formula  symmetry  case  theory  result
Ga4SnAs2S  I-42m  (001) face  r2SCAN+rVV10  γ_surf 0.85 J/m2
GdMg2Sn  P4/mmm  -  r2SCAN meta-GGA  average volume per atom 24.3 Å³/atom
HgGa4Sb4Te  Cm  -  r2SCAN+rVV10  average volume per atom 29.6 Å³/atom
Sb4Te2Se  R-3m  -  r2SCAN meta-GGA  lowest antisite pair formation energy 0.44 eV
Mg3Al14O24  Cm  -  HSE06 hybrid DFT  calculated minimum direct band gap 6.62 eV; density 3.61 g/cm³; energy relative to competing phases 20 meV per atom
HfTiRe  Imma  (211) face  r2SCAN meta-GGA  WF 3.76 eV
SnVO4  I4_1md  -  r2SCAN meta-GGA  highest magnetic moment on any atom 0.82 Bohr magnetons; saturation magnetic polarisation Js 0.00 T; min(E_non-FM) − EFM -2 meV per magnetic atom
RbCoNiAl9  P-6m2  (11-20) face, non-spin-polarized  r2SCAN meta-GGA  WF 3.90 eV